Simulation summary

Q: What does DFT-HSE06 give for an O vacancy near the interface of HfO2/SiO2 on Si(001) (0.1 Å into the amorphous SiO2 from interface 1, the upper (001) face of Si against SiO2, at a site bonded to 2 Si) (remark: one site in one model)?
A: The net spin polarization N↑ − N↓ in charge state 0 is 0.00 Bohr magnetons and the closest Si–Si distance across the vacancy at charge 0 is 2.49 Å.

Q: What does DFT-r2SCAN give for a single Rh adatom on the Si-terminated surface of the MnP-type RhSi(011) slab (ideal cut, lowest-energy termination) (remark: not checked against measurements; may include the magnetism of the slab's underside; uses lower magnetic states in which it wasn't relaxed)?
A: The harmonic TST attempt frequency for the hop across [100] is 6.6 THz and the unstable-mode frequency at the saddle point, across [100] (magnitude) is 2.3 THz.

Q: What does CCSD(T)//ωB97X-D3(BJ) give for ion-pair production in the gas phase (e + SiFBr → SiBr⁺ + F⁻ + e) (remark: not checked against measurements)?
A: The Eth (thermochemical, 0 K) is 10.18 eV.

Q: What does ωB97X-D3(BJ) give for the transition state of the gas-phase reaction MoO2Br2 + Si(OH)(OSiH3)3 → MoO2(OSi(OSiH3)3)Br + HBr (singlet path; second reactant: a molecular model of a lone silanol; surface modeled: silica)?
A: The magnitude of the imaginary wavenumber is 652 cm⁻¹ and the Hirshfeld partial charge summed over the first reactant's atoms is 0.05 e.

Q: What does transition-state theory on rev-vdW-DF2//r2SCAN+rVV10 give for tricarbonyl(trimethylenemethane)ruthenium adsorbed on a full inhibitor layer of iodoethane (bound by EtI → C2H5* + I*; 2.7 per nm²), less one molecule per cell, on bare Cu(111) slab (1.48 nm² cell, gas at 10 Pa) (remark: not checked against measurements; with estimated vibrations)?
A: The log10 θeq of the intact molecule at 250 °C, neglecting reactions is -8.5.

Q: What does r2SCAN+rVV10 give for the reaction O-H* + HfCp(NMe2)3 → O-Hf(C5H5)(NMe2)2* + HNMe2 (HfCp(NMe2)3 = (cyclopentadienyl)tris(dimethylamido)hafnium) at a full inhibitor layer of methanesulfonic acid (bound by MeSO3H + OH* → CH3SO3* + H2O; 3.4 per nm²) on a-SiO₂ (4.1 OH/nm²) (1.45 nm² cell) (remark: not checked against measurements; from a constrained structure, not a true saddle; one patch of a glass that a learned potential made; the slab has a lower form)?
A: The ΔE‡ relative to the separated reactants is 1.36 eV, the activation energy from the adsorbed state is 2.10 eV and the increase in TS energy caused by the inhibitor, relative to the uninhibited surface, each at its best site is 2.95 eV.

Q: What does DFT-HSE06 give for a Si dangling bond (back-bonded to two Ge and one Si) near the HfO₂/SiO₂/Si₀.₇₅Ge₀.₂₅(001) interface with Si₀.₇₅Ge₀.₂₅ strained to Si (0.6 Å into the Si0.75Ge0.25 from interface 4, the lower (001) face of Si0.75Ge0.25 against SiO2) (remark: one site in one model; this method missed its lab check)?
A: The a_iso (29Si, atom with the most spin, q = 0) is -297.1 MHz.

Q: What does scalar-relativistic MP2 give for a homonuclear pair of neutral copper atoms in isolation (lowest electronic state found, relative to the separate atoms) (remark: not checked against measurements)?
A: The interaction energy at a separation of 1.8 Å is -0.721 eV and the interaction energy at a separation of 2 Å is -1.893 eV.

Q: What does r2SCAN+rVV10 give for wurtzite Al₀.₇₅Sc₀.₂₅N doped with 2.08% Lu on the cation sites (stress-free, one quasi-random Al35Sc12LuN48 cell) (remark: not checked against measurements)?
A: The a lattice parameter is 3.231 Å and the unit-cell parameter c is 5.012 Å.

Task: estimate the r2SCAN on r2SCAN+rVV10 geometries result for a free-standing HfO₂ slab (parent phase: monoclinic P21/c, orientation: (1̄11), cation layers: 5) (with 2 × (O replaced by 2 F) on each face per 44 Å² cell) (remark: not checked against measurements).
Answer: surface energy (mean of both faces, relative to the crystal and free HF and H2O at 0 K) -0.27 J m⁻², formation energy relative to bulk monoclinic P21/c and gas-phase HF and H₂O at 0 K -74.4 meV per cation, total-energy change per oxygen atom of the bare film replaced by 2 F, with uptake of HF and release of H₂O (exothermic if negative) -2.088 eV and absolute vacuum-level difference between the two surfaces 0.00 eV

Task: estimate the LAK on r2SCAN geometries result for an O atom (bonded to 3 Ga; 2.81 Å from the defect) at an O vacancy holding one H (charge +1; as H on metal; the missing O was bonded to 3 Ga; nearest metals Ga at 1.7 Å, Ga at 1.8 Å, Ga at 2.4 Å, Ga at 3.0 Å and Ga at 3.1 Å) in amorphous Ga2O3 (remark: such values missed their lab check; a learned potential made the glass; includes a lasting rearrangement of the glass).
Answer: ¹⁷O quadrupolar coupling constant C_Q 3.77 MHz

Task: estimate the rev-vdW-DF2//r2SCAN+rVV10 result for InCp adsorbed on bare bixbyite In2O3(111) (coverage 0.56 per nm², intact) (remark: not checked against measurements; partly dissociated, with a bond stretched by over 18%; electrons probably enter the slab's conduction band, so it's sensitive to the cell and method; a lower structure may have been missed).
Answer: adsorbate binding energy Eb (more negative = stronger binding) -1.36 eV

Task: estimate the DFT-r2SCAN result for tin interstitial in amorphous Al₂O₃ (charge +4, mean over cells' lowest sites) (remark: this method missed its lab check; a learned potential made the glass).
Answer: distance between Sn and the closest atom 1.97 Å

Task: estimate the r2SCAN + T-matrix and Boltzmann transport result for a W(C) center in diamond (C) (charge +1, 1 unpaired electron, no free-carrier scattering) (remark: this method missed its lab check on dopants that give free carriers; leaves out scattering by the defect's spin or reorientation; rough, as its electronic state depends on the k-points; the force constants are rough).
Answer: defect concentration for a 10% reduction in lattice thermal conductivity at 300 K 7.1e+17 cm⁻³ and defect concentration for a 50% reduction in lattice thermal conductivity at 300 K 1e+19 cm⁻³

Q: What does rev-vdW-DF2 give for the reaction MoO2F2* + Si* → MoO2F* + SiF* on Mo(110)?
A: The d(Mo–F) at the transition state for the bond being cleaved is 1.99 Å, the F···Si distance in the TS geometry (bond making) is 2.29 Å, the rigid-slab imaginary frequency at the first-order saddle point, given as a positive number is 154 cm⁻¹, the net adsorbate charge at the transition state from Bader analysis is -1.94 e and the zero-point energy correction to the forward activation energy is -0.02 eV.

Q: What does r2SCAN+rVV10 give for Ba-alloyed SrHfO₃ perovskite with 6 Ba on the Sr sublattice per 8 formula units (one quasi-random cell, stress-free, space group P2/m, pseudocubic axes a ≤ b ≤ c) (remark: this method missed its lab check; its symmetry isn't settled)?
A: The soft TO mode frequency for E ∥ a is 82 cm⁻¹, the wavenumber of the soft transverse optical phonon polarised along b is 73 cm⁻¹, the soft TO mode frequency for E ∥ c is 120 cm⁻¹, the Δε_soft/ε_ion along a is 0.19, the proportion of the ionic dielectric response along b arising from the soft phonon is 0.21 and the fractional soft-mode contribution to ε_ion along c is 0.24.